First-principles data

crystal	symmetry	system	functional	electron affinity [eV]
Pb4TeSSe2(110) surface	P4mm	6.1 Å thick film	HSE	3.01